First-principles data

insertion reaction of AlCl with the H₃Si-Cl bond
functional: CCSD(T) at the basis limit
binding energy Eb of the complex: 11.74 kJ mol⁻¹
insertion barrier height: 73.33 kJ mol⁻¹
energy of reaction: -135.54 kJ mol⁻¹

oxygen on W(110), after 30 L of O2 at 400 K
functional: r²SCAN (VASP)
differential E_ads(O) at final coverage: -4.25 eV
mean ΔE_ads per adsorbed O atom: -4.28 eV

oxygen adlayer on Ta(110)
functional: r²SCAN (VASP, free layers: 2, k points: 12, layers: 6, spin orbit: False)
adsorption energy ΔE_O at θ = 1/4 ML: -5.29 eV
change in work function at a coverage of 1/4 monolayer: -0.37 eV

Si hopping along Si⁰-Si²⁺-O at a rough Si(001)/SiO2 interface (entry 26: Si-Si 2.38 Å, Si-O-Si 142°) at +4.0% strain
functional: PET-MAD (a learned potential)
energy of formation relative to the atom in the silicon crystal: 1.74 eV
E_final − E_initial for the jump: 0.297 eV

oxygen adlayer on Mo(110)
functional: the mean of r²SCAN and BEEF-vdW
adsorption energy ΔE_O at θ = 1/4 ML: -4.27 eV
differential Ead of O (θ from 1/4 to 1/2 ML): -3.96 eV
O adsorption energy (θ = 1/2 → 1 ML): -3.42 eV
change in work function at a coverage of 1/4 monolayer: 0.05 eV
ν(O–surface) at 1/4 ML coverage: 478 cm^-1
energy change on swapping the surface and subsurface layers under oxygen: 0.00 eV atom⁻¹

Cu Σ11(113) with C_i at GB site 1, C_Cu at the loose site and S_Cu at the tight site (cell ×5)
functional: r²SCAN (VASP, on a learned potential's structure, coarse mesh)
GB segregation energy E_seg per defect: -0.813 eV
specific grain-boundary energy: -0.383 J/m²

H hopping along Si⁰-Si¹⁺-O at a thick Si(001)/SiO2 interface, model H (entry 29: Si-Si 2.36 Å, Si-O-Si 145°) at +4.0% strain
functional: PET-MAD (a learned potential)
energy of formation relative to the atom in the silicon crystal: -0.599 eV
migration energy: 0.874 eV

oxygen chemisorbed on a one-atom-thick nickel overlayer on the (111) face of iridium at -2 percent strain
functional: PET-MAD (a learned potential)
adsorption energy ΔE_O at θ = 1/4 ML: -3.91 eV
differential Ead of O (θ from 1/4 to 1/2 ML): -3.28 eV
O adsorption energy (θ = 1/2 → 1 ML): -2.00 eV
ν(O–surface) at 1/4 ML coverage: 463 cm^-1

B substituting for Si in the amorphous Ti₀.₅₀(Si,Ge)0.50 film of a contact to Si₀.₅Ge₀.₅ (sample 12, site 9, 5 Ti and 1 Si neighbors)
functional: r²SCAN (VASP, relaxed)
dopant segregation energy referenced to the bulk: 0.337 eV
change in electron Schottky barrier height: 0.00131 eV
volume change on adding the dopant: -0.907 Å³

W Σ9(114) GB with H and C interstitials at sites 1 and 3, respectively
functional: LDA (SIESTA, on a learned potential's structure, single-ζ)
grain boundary specific resistivity: 1.237 fΩ m²

As dopant occupying Si site 7 in the film of an a-Ti₀.₃₃(Si,Ge)0.67-on-Si₀.₅Ge₀.₅ contact (coordination 4 Ti + 2 Ge + 2 Si, sample 4)
functional: a tunnelling model on r²SCAN (VASP, relaxed)
log₁₀[ρc/(Ω cm²)]: -9.17

O-covered Sc(0001) under a strain of -2%
functional: r²SCAN (VASP, four layers)
adsorption energy ΔE_O at θ = 1/4 ML: -6.65 eV
change in work function at a coverage of 1/4 monolayer: -0.07 eV
ν(O–surface) at 1/4 ML coverage: 311 cm^-1

oxygen on +2%-strained Pd_ML/Ir/Ag(111)
functional: PET-MAD (a learned potential)
adsorption energy ΔE_O at θ = 1/4 ML: -2.62 eV
differential Ead of O (θ from 1/4 to 1/2 ML): -2.02 eV
O adsorption energy (θ = 1/2 → 1 ML): -1.18 eV
ν(O–surface) at 1/4 ML coverage: 388 cm^-1

insertion of SiHCl into the H₃Si–NH₂ bond
functional: MP2 (Psi4)
insertion barrier height: -27.46 kJ mol⁻¹
energy of reaction: -209.44 kJ mol⁻¹

P for Si in plane 5 (site 2, with 4 Si as neighbours) at a contact of amorphous Ti0.33Si0.67 on Si, sample 1
functional: r²SCAN (VASP, relaxed)
dopant segregation energy referenced to the bulk: -0.343 eV
change in electron Schottky barrier height: -0.987 eV
volume change on adding the dopant: -0.876 Å³

oxygen chemisorbed on a one-atom-thick rhenium overlayer on the (110) face of tungsten at -4.9 percent strain
functional: BEEF-vdW (Quantum ESPRESSO)
adsorption energy ΔE_O at θ = 1/4 ML: -3.12 eV
differential Ead of O (θ from 1/4 to 1/2 ML): -2.90 eV
O adsorption energy (θ = 1/2 → 1 ML): -2.37 eV
change in work function at a coverage of 1/4 monolayer: 0.31 eV
ν(O–surface) at 1/4 ML coverage: 521 cm^-1

substitutional In on Si site 1 of plane 2, with 4 Si nearest neighbors, in sample 4 of an amorphous Ti₀.₅₀Si₀.₅₀ contact to Si
functional: PET-MAD (a learned potential, unrelaxed)
dopant segregation energy referenced to the bulk: -0.227 eV

Σ19(331) grain boundary in Rh, second form, with H in hole 3 and Si for its tight atom
functional: PET-MAD (a learned potential)
GB segregation energy E_seg per defect: -0.412 eV
excess free volume: 1.32 angstrom

Σ = 7 (123) boundary in W with N inserted into interstice 1
functional: r2SCAN meta-GGA
GB segregation energy E_seg per defect: -2.52 eV
specific grain-boundary energy: 0.383 J/m²
excess free volume: 0.412 angstrom
grain boundary specific resistivity: 1.699 fΩ m²

O on Ni–Zn–Ni(111) under +2% strain
functional: the mean of r²SCAN and BEEF-vdW
adsorption energy ΔE_O at θ = 1/4 ML: -2.41 eV
differential Ead of O (θ from 1/4 to 1/2 ML): -1.50 eV
O adsorption energy (θ = 1/2 → 1 ML): 0.0763 eV
change in work function at a coverage of 1/4 monolayer: 0.66 eV
ν(O–surface) at 1/4 ML coverage: 491 cm^-1
energy change on swapping the surface and subsurface layers under oxygen: 0.074 eV atom⁻¹

N hopping along Ge(for Si⁰)-Si¹⁺-S(for O) at a Si(111)/SiO2 interface, model A (entry 19: Si-Si 2.30 Å, Si-O-Si 135°)
functional: r²SCAN (VASP, relaxed)
energy of formation relative to the atom in the silicon crystal: -1.02 eV
migration energy: 2.32 eV

arsenic diffusion hop along Si³⁺-O-Si³⁺ bridge 14 (∠Si-O-Si = 136°) in model A of the SiO₂/Si(111) interface
functional: PET-MAD (a learned potential)
energy of formation relative to the atom in the silicon crystal: 4.22 eV
migration energy: 0.346 eV

Ru (112̄1) GB with S_i (site 1) + S_i (site 2) + S_Ru (loose site) + S_Ru (tight site)
functional: r2SCAN meta-GGA
GB segregation energy E_seg per defect: -1.97 eV
specific grain-boundary energy: -4.98 J/m²
excess free volume: 2.70 angstrom

C jump along Si⁰–Si³⁺–O in SiO₂/Si(110) interface model G at a strain of -2.0% (entry 7, d(Si–Si) = 2.42 Å, ∠Si–O–Si = 128°)
functional: PET-MAD (a learned potential)
energy of formation relative to the atom in the silicon crystal: 0.812 eV
E_final − E_initial for the jump: 2.96 eV